compound & symmetry & case & functional & remark & result \\
\hline
La2CuGa4Al3 & C222 & Si substituting for Ga (site 2 of 3), 1 in 12 & PBEsol & - & substitution energy E$_{sub}$ 0.5 eV \\
Zr$_2$Ge & I4/mcm & - & MS-B86bl & - & electronic density of states near the Fermi level (within about 0.2 eV) 0.500 states/eV per atom \\
germanium diphosphide (GeP$_2$) & Pa$\bar{3}$ & - & PET-OMat-S (machine-learned potential) & - & E$_f$ 0.1 eV/atom \\
ordered Zr$_{0.375}$Ti$_{0.625}$N & R$\bar{3}$m & C-for-N substitution (site 3 of 4), 4.17% C & HSE06 & doubtful: the cells may differ in a second way, such as a distortion that only some of them made, so their differences needn't come from the stated change & electronic density of states near the Fermi level (within about 0.4 eV) 0.284 states/eV per atom \\
niobium monosulfide (NbS) & P$\bar{3}$m1 & Pb-for-Nb substitution, 1 in 18 & HSE06 & - & substitution energy E$_{sub}$ 3.7 eV \\
Cu$_{17}$In$_2$ & R$\bar{3}$m & Pb-for-In substitution, 1 in 4 & PET-OMat-S (machine-learned potential) & - & substitution energy E$_{sub}$ 0.4 eV \\
(001)-oriented K$_2$NaNbSe$_4$ surface & I$\bar{4}$2m & 10.9 Å film & MS2 & - & ionisation energy 5.4 eV \\
Ca$_2$ZrPbO$_6$ & R3 & - & PBEsol & - & average ε$_∞$ 5.062; direction-averaged n(0) 2.250; optical birefringence (extraordinary minus ordinary) -0.036 \\
(11$\bar{2}$0)-oriented Fe$_2$CoNi$_3$ surface & P$\bar{3}$m1 & 4.9 Å film & HSEsol & doubtful: the cells may be in different spin or electronic states, so their differences needn't come from the stated change & magnetic moment per atom 1.8 Bohr magnetons per atom \\
CoFeNiO$_4$ & Imma & neutral O vacancy (next to 1 Co, 1 Fe and 2 Ni), 28-atom cell & PBEsol & doubtful & electronic density of states near the Fermi level (within about 0.4 eV) 0.474 states/eV per atom; spin polarization P close to the Fermi level -38.79 %; total magnetization of the cell 12 μ_B; maximum spin magnetic moment on a single atom 3.267 μ_B \\
Al$_2$Se$_2$Te & I4$_1$md & Bi-for-Se substitution, 1 in 16 & B3LYP & - & computed largest gap near E$_F$ 1.901 eV; computed energy of the lowest unoccupied state relative to the highest occupied state 1.202 eV; total magnetization of the cell 1 μ_B; maximum spin magnetic moment on a single atom 0.226 μ_B \\
ZrBrCl & R3m & sheet, 2 layers & rVV10 & doubtful & ionisation energy 4.3 eV \\
manganese selenide (MnSe) & I$\bar{4}$m2 & Fe-for-Mn substitution, 1 in 16 & AM05 & doubtful: it includes the strain energy of another functional's geometry & substitution energy E$_{sub}$ 0.9 eV \\
WTiC$_2$ & P31m & - & PBEsol+DMFT & - & maximum PM-phase persistent d-shell moment 0.120 μ_B; largest instantaneous d-electron local moment 1.525 μ_B \\
Sr2TeBr2 & P-3m1 & (11-20) surface, 9.5 Å film & TASK & - & computed lowest direct bandgap 4.571 eV \\
ZnIn$_2$MnO$_6$ & R3 & - & r2SCAN & - & maximum spin magnetic moment on a single atom 2.675 μ_B \\